cubic Ta (Im-3m, #229), substitutional Cu on the Ta site at the maximum of the generalized stacking fault energy (GSFE) curve for 1/2[1-11] slip on the (110) plane by r2SCAN meta-GGA (remark: not checked against measurements) => E_seg at the site nearest the fault plane, negative for binding -0.130 eV, Δγ per 1% of sites (dilute random solution estimate) -3.4 mJ/m²
AlP (F-43m), Tl on Al's site at the intrinsic stacking fault on (111), charge 0 by r²SCAN (VASP) (remark: not checked against measurements) => E_seg at the site nearest the fault plane, negative for binding -0.012 eV, segregation energy at the lowest-energy site near the fault (negative = bound) -0.022 eV
cubic NiAl (Pm-3m, #221), Mn_Ni at the (112) APB, rigid-body shift (1/2)[11-1] by RPBE on r²SCAN geometries (remark: not checked against measurements) => E_seg at the site nearest the fault plane, negative for binding -0.426 eV
hexagonal Ru (P63/mmc, #194), substitutional Li on the Ru site at the maximum of the generalized stacking fault energy (GSFE) curve for 1/3[-12-10] slip on the (10-10) plane by RPBE on r²SCAN geometries (remark: not checked against measurements) => E_seg at the site nearest the fault plane, negative for binding -0.408 eV, segregation energy at the lowest-energy site near the fault (negative = bound) -0.474 eV
cubic Cu (Fm-3m, #225), substitutional S on the Cu site at the (111) extrinsic stacking fault by r2SCAN meta-GGA (remark: not checked against measurements) => E_seg at the site nearest the fault plane, negative for binding -0.156 eV
(110) face of rhodium with one aluminum atom incorporated substitutionally in its first atomic layer by BEEF-vdW on rescaled rev-vdW-DF2 geometries (remark: the same calculation in rev-vdW-DF2 missed its lab check on pure metals; reference state: run without spin, though it may be magnetic) => energy change on moving the impurity to this site from an equivalent site 5.2 Å below the surface -0.22 eV
Ti replacing one Ni atom in the topmost atomic layer of the Ni-terminated (100) surface of δ-Ni2Si, lattice parameters b < a < c by r²SCAN+rVV10 on rescaled rev-vdW-DF2 geometries (remark: the same calculation in rev-vdW-DF2 missed its lab check on pure metals) => energy change on moving the impurity to this site from an equivalent site 4.4 Å below the surface -0.28 eV
GaAs (F-43m), interstitial Cu at the extrinsic stacking fault on (111), charge +1 by r²SCAN (VASP) (remark: not checked against measurements; uncertain by about 0.005 eV from the potential step across the fault) => energy of segregation from the guest's lower-energy side of the polar fault to its preferred site within or next to the fault (negative when bound) -0.051 eV
cubic InSb (F-43m, #216), Te_Sb at the (111) intrinsic stacking fault, charge state +1 by HSE06 on r²SCAN geometries (VASP) (remark: not checked against measurements; uncertain by about 0.005 eV from the potential step across the fault) => dopant segregation energy at the site closest to the fault plane, taken from the side of the polar fault with the lower dopant energy, negative values meaning segregation is favored -0.020 eV
bromine substituted for one silicon atom 1.4 Å beneath the silicon-terminated (011) surface of RhSi with the MnP-type structure, lattice parameters b < a < c by BEEF-vdW on rescaled rev-vdW-DF2 geometries (remark: the same calculation in rev-vdW-DF2 missed its lab check on pure metals; metastable, as the impurity lies over 1 eV lower away from the site; reference state: a whole plane shifted sideways, so it may depend on the slab's size) => energy change on moving the impurity to this site from an equivalent site 4.2 Å below the surface -0.26 eV
hexagonal SiC (P63mc, #186), Ti_Si at a single Shockley stacking fault (1SSF) of type (3,1) on (0001), 4H polytype, Zhdanov notation read towards the Si face, charge state 0 by PBEsol on rescaled r²SCAN geometries (VASP) (remark: not checked against measurements) => E_seg (site nearest the SF plane vs. bulk k site, negative = bound) 0.075 eV, minimum segregation energy over sites near the fault (with respect to the cubic site in the bulk, negative for attraction) -0.008 eV
InN (P63mc), Y on In's site at the I1 stacking fault on (0001), charge 0 by HSE06 on r²SCAN geometries (remark: not checked against measurements) => E_seg at the site nearest the fault plane, negative for binding 0.002 eV, segregation energy at the lowest-energy site near the fault (negative = bound) 0.002 eV
cubic InP (F-43m, #216), Ge_In at the (111) intrinsic stacking fault, charge state +1 by HSE06 on r²SCAN geometries (VASP) (remark: not checked against measurements; uncertain by about 0.005 eV from the potential step across the fault) => dopant segregation energy at the site closest to the fault plane, taken from the side of the polar fault with the lower dopant energy, negative values meaning segregation is favored 0.029 eV, minimum segregation energy over sites near the planar fault, for the side of the polar fault on which the defect has the lower energy, negative if bound to the fault -0.004 eV
single Pt_Si defect in the first atomic layer of Co/Si-terminated CoSi(100) by RPBE on rescaled rev-vdW-DF2 geometries (remark: the same calculation in rev-vdW-DF2 missed its lab check on pure metals) => energy change on moving the impurity to this site from an equivalent site 4.4 Å below the surface -0.85 eV
cubic W (Im-3m, #229), substitutional Mn on the W site at the maximum of the generalized stacking fault energy (GSFE) curve for 1/2[11-1] slip on the (112) plane by RPBE on r²SCAN geometries (remark: not checked against measurements) => E_seg at the site nearest the fault plane, negative for binding -0.475 eV
RuAl (Pm-3m), V on Al's site at the antiphase boundary on (110), with a shift of 1/2[1-11], after sliding sideways from the ideal structure by PBEsol on r²SCAN geometries (remark: not checked against measurements) => E_seg at the site nearest the fault plane, negative for binding 0.025 eV, segregation energy at the lowest-energy site near the fault (negative = bound) 0.015 eV
single B-for-Co substitution 0.2 Å under the mixed Al–Co termination of CoAl(110) by BEEF-vdW on rescaled rev-vdW-DF2 geometries (remark: the same calculation in rev-vdW-DF2 missed its lab check on pure metals; reference state: run without spin, though it may be magnetic) => energy change on moving the impurity to this site from an equivalent site 4.1 Å below the surface -1.34 eV
substitutional C at the Si site 2.1 Å below the Sc-terminated ScSi(010) surface, axes c < a < b by rev-vdW-DF2 (remark: this method missed its lab check on pure metals; reference state: run without spin, though it may be magnetic) => energy change on moving the impurity to this site from an equivalent site 5.4 Å below the surface 0.01 eV
Si (Fd-3m), Tl on Si's site at the coherent twin boundary on (111), charge -1 by r²SCAN (VASP) (remark: not checked against measurements) => E_seg at the site nearest the fault plane, negative for binding -0.089 eV
cubic ZnSe (F-43m, #216), In substituting for Zn at the (111) coherent twin boundary, rotation twin, q = +1 by HSE06 on r²SCAN geometries (remark: not checked against measurements) => dopant segregation energy at the site closest to the fault plane, taken from the side of the polar fault with the lower dopant energy, negative values meaning segregation is favored -0.004 eV, minimum segregation energy over sites near the planar fault, for the side of the polar fault on which the defect has the lower energy, negative if bound to the fault -0.006 eV
Al (Fm-3m), Nb on Al's site at the coherent twin boundary on (111) by PBEsol on rescaled r²SCAN geometries (VASP) (remark: not checked against measurements; the reference site may not be converged) => E_seg at the site nearest the fault plane, negative for binding -0.054 eV
cubic Ge (Fd-3m, #227), C_Ge at the (111) intrinsic stacking fault, charge state 0 by HSE06 on r²SCAN geometries (VASP) (remark: not checked against measurements) => E_seg at the site nearest the fault plane, negative for binding 0.027 eV, segregation energy at the lowest-energy site near the fault (negative = bound) -0.008 eV
cubic Al3Sc (Pm-3m, #221), Pd_Sc at the (111) APB, rigid-body shift (1/2)[1-10] by RPBE on rescaled r²SCAN geometries (VASP) (remark: not checked against measurements; the reference site may not be converged; a lower structure may be missing) => E_seg at the site nearest the fault plane, negative for binding -0.559 eV
hexagonal GaN (P63mc, #186), substitutional Ti solute on the Ga site at the (0001) deformation fault (I2), charge state +1 by PBEsol on r²SCAN geometries (remark: not checked against measurements) => dopant segregation energy at the site closest to the fault plane, taken from the side of the polar fault with the lower dopant energy, negative values meaning segregation is favored 0.155 eV, minimum segregation energy over sites near the planar fault, for the side of the polar fault on which the defect has the lower energy, negative if bound to the fault 0.011 eV